Relaxed structures from a DFT study of SiH3SiH2 adsorbed on Ru/Si-terminated CsCl-type RuSi(110) precovered with 14.4 F per nm²

They can include metastable forms and reference structures, such as a clean host or a free molecule. Learned potentials proposed many of the starting structures, and made any amorphous part.

A slab (F14H5Ru32Si34), relaxed in rev-vdW-DF2 with the first 32 atoms held:
85
Lattice="10.1525 0 0 -3.3842 9.5719 0 0 0 25" pbc="T T F"
Ru 0.846 1.196 6
Si 3.384 1.196 6
Ru 5.922 1.196 6
Si 8.46 1.196 6
Si 0 3.59 6
Ru 2.538 3.59 6
Si 5.076 3.59 6
Ru 7.614 3.59 6
Ru -0.846 5.982 6
Si 1.692 5.982 6
Ru 4.23 5.982 6
Si 6.768 5.982 6
Si -1.692 8.375 6
Ru 0.846 8.375 6
Si 3.384 8.375 6
Ru 5.922 8.375 6
Si 0 0 8.072
Ru 2.538 0 8.072
Si 5.076 0 8.072
Ru 7.614 0 8.072
Ru -0.846 2.393 8.072
Si 1.692 2.393 8.072
Ru 4.23 2.393 8.072
Si 6.768 2.393 8.072
Si -1.692 4.786 8.072
Ru 0.846 4.786 8.072
Si 3.384 4.786 8.072
Ru 5.922 4.786 8.072
Ru -2.538 7.179 8.072
Si 0 7.179 8.072
Ru 2.538 7.179 8.072
Si 5.076 7.179 8.072
Ru 5.901 8.346 9.942
Ru 0.847 1.216 9.962
Si 8.54 1.155 10.106
Ru 5.966 1.274 10.114
Ru 2.514 3.63 10.053
Si 5.059 3.622 10.148
Ru 7.632 3.628 10.06
Ru -0.804 6.036 10.081
Ru 4.165 5.979 10.085
Si -1.745 8.432 10.147
Ru 0.888 8.358 10.102
Si 3.346 1.179 10.174
Si 0.021 3.628 10.205
Si 1.695 6.006 10.206
Si 6.789 5.994 10.173
Si 3.37 8.386 10.245
Ru 2.416 0.082 12.046
Si 7.163 2.164 12.038
Ru 5.91 4.793 12.019
Ru 7.465 7.32 12.006
Ru -0.631 2.328 12.052
Ru 4.039 2.308 12.081
Ru 4.515 9.416 12.085
Si 3.376 4.638 12.242
Ru 0.858 4.835 12.29
Si -0.046 7.189 12.284
Ru 2.674 7.124 12.412
Si 0.1 0.03 12.674
Si 5.13 7.081 12.761
F 5.066 0.708 13.401
F 6.518 2.738 13.445
F 7.83 5.001 13.546
F 4.456 4.619 13.674
F -0.66 7.275 13.854
Si 2.498 8.941 13.882
Si -0.831 4.414 13.956
H 3.117 6.756 13.971
Si 2.87 1.974 14.17
F 9.019 2.81 14.232
F 0.039 0.042 14.3
F 7.3 0.047 14.372
F 2.697 0.357 14.415
Si 1.729 5.668 14.411
F 5.417 6.993 14.368
F 1.442 2.528 14.651
H 2.728 4.689 14.931
F 3.872 2.393 15.343
F 1.788 8.761 15.303
F -0.861 4.868 15.498
Si 1.172 6.424 16.583
H 0.006 7.326 16.735
H 2.445 7.023 17.079
H 0.984 5.125 17.289

A slab (F14H5Ru32Si34), relaxed in rev-vdW-DF2 with the first 32 atoms held:
85
Lattice="10.1525 0 0 -3.3842 9.5719 0 0 0 25" pbc="T T F"
Ru 0.846 1.196 6
Si 3.384 1.196 6
Ru 5.922 1.196 6
Si 8.46 1.196 6
Si 0 3.59 6
Ru 2.538 3.59 6
Si 5.076 3.59 6
Ru 7.614 3.59 6
Ru -0.846 5.982 6
Si 1.692 5.982 6
Ru 4.23 5.982 6
Si 6.768 5.982 6
Si -1.692 8.375 6
Ru 0.846 8.375 6
Si 3.384 8.375 6
Ru 5.922 8.375 6
Si 0 0 8.072
Ru 2.538 0 8.072
Si 5.076 0 8.072
Ru 7.614 0 8.072
Ru -0.846 2.393 8.072
Si 1.692 2.393 8.072
Ru 4.23 2.393 8.072
Si 6.768 2.393 8.072
Si -1.692 4.786 8.072
Ru 0.846 4.786 8.072
Si 3.384 4.786 8.072
Ru 5.922 4.786 8.072
Ru -2.538 7.179 8.072
Si 0 7.179 8.072
Ru 2.538 7.179 8.072
Si 5.076 7.179 8.072
Ru 0.854 1.194 9.979
Ru 5.941 1.209 10.032
Si 8.362 1.159 10.124
Ru 2.553 3.628 10.074
Si 1.678 5.941 10.123
Ru 4.2 6.038 10.058
Ru 0.916 8.402 10.099
Ru 5.854 8.414 10.061
Si 3.313 1.222 10.17
Si 0.047 3.52 10.2
Si 5.139 3.573 10.155
Ru 7.681 3.657 10.154
Ru -0.814 6.043 10.184
Si 6.769 5.957 10.158
Si -1.76 8.438 10.184
Si 3.357 8.399 10.164
Ru 9.36 2.047 11.955
Ru 4.354 2.332 11.982
Ru 5.81 4.88 12.018
Ru -0.83 9.57 12.009
Si -0.001 7.203 12.129
Si 5.098 7.276 12.073
Ru 7.455 7.408 12.104
Ru 2.451 7.033 12.196
Ru 0.922 4.593 12.333
Si 3.409 4.731 12.257
Si 1.65 9.499 12.297
Ru 4.051 9.503 12.371
Si -1.444 4.188 12.496
F 0.989 1.286 13.278
F 7.631 5.153 13.349
F -0.823 6.981 13.594
F 6.15 2.69 13.731
F 0.769 9.294 13.748
Si 1.508 2.832 13.77
F 4.217 4.694 13.776
H 0.295 4.975 13.823
F 8.692 3.173 13.87
F 3.069 2.371 14.005
Si 3.616 7.909 14.186
Si 1.678 6.095 14.311
Si 6.785 1.289 14.366
Si -2.888 8.297 14.365
H 4.733 7.06 14.695
F 6.074 9.289 14.797
F -1.607 9.045 14.978
H 2.551 5.299 15.215
H 0.713 6.779 15.203
F 5.541 0.957 15.325
F 0.969 2.87 15.265
F 7.084 7.008 15.302
H 2.878 8.319 15.42
F 7.865 1.611 15.488

A slab (F14Ru32Si32), relaxed in rev-vdW-DF2 with the first 32 atoms held:
78
Lattice="10.1525 0 0 -3.3842 9.5719 0 0 0 25" pbc="T T F"
Ru 0.846 1.196 6
Si 3.384 1.196 6
Ru 5.922 1.196 6
Si 8.46 1.196 6
Si 0 3.59 6
Ru 2.538 3.59 6
Si 5.076 3.59 6
Ru 7.614 3.59 6
Ru -0.846 5.982 6
Si 1.692 5.982 6
Ru 4.23 5.982 6
Si 6.768 5.982 6
Si -1.692 8.375 6
Ru 0.846 8.375 6
Si 3.384 8.375 6
Ru 5.922 8.375 6
Si 0 0 8.072
Ru 2.538 0 8.072
Si 5.076 0 8.072
Ru 7.614 0 8.072
Ru -0.846 2.393 8.072
Si 1.692 2.393 8.072
Ru 4.23 2.393 8.072
Si 6.768 2.393 8.072
Si -1.692 4.786 8.072
Ru 0.846 4.786 8.072
Si 3.384 4.786 8.072
Ru 5.922 4.786 8.072
Ru -2.538 7.179 8.072
Si 0 7.179 8.072
Ru 2.538 7.179 8.072
Si 5.076 7.179 8.072
Ru 0.863 1.192 9.984
Ru 2.482 3.562 10.003
Ru 4.23 5.971 9.984
Ru 5.933 8.352 9.959
Ru 5.914 1.263 10.134
Si 5.022 3.607 10.068
Ru 7.589 3.599 10.115
Ru -0.833 6.035 10.092
Si 1.709 6.006 10.094
Ru 0.829 8.372 10.086
Si 8.57 1.13 10.151
Si 3.396 1.207 10.236
Si -0.031 3.63 10.191
Si -1.723 8.432 10.221
Si 3.389 8.399 10.206
Si 6.735 5.942 10.265
Ru 2.526 0.138 12.11
Si 7.204 2.134 12.114
Ru -0.588 2.337 12.061
Ru 5.557 4.593 12.099
Ru 1.027 4.749 12.095
Ru 2.7 7.113 12.138
Ru 7.462 7.253 12.061
Ru 4.492 9.386 12.078
Ru 3.549 2.972 12.216
Si 0.25 7.044 12.242
Si 0.115 0.032 12.56
Si 5.076 6.886 12.742
Si 3.104 5.058 13.274
F 6.512 2.753 13.478
F 4.934 0.254 13.62
F 8.197 5.246 13.691
F -0.39 7.491 13.711
Si -0.468 4.579 13.915
Si 2.51 8.559 13.97
F -0.938 3.02 14.236
F -3.306 9.512 14.189
F 5.402 6.887 14.343
F 3.888 9.401 14.343
Si 2.9 2.138 14.359
F 2.563 0.538 14.451
F 3.241 5.108 14.874
F 1.621 2.757 15.084
F 4.139 2.338 15.338
F -0.024 5.124 15.337
F 2.025 8.027 15.385
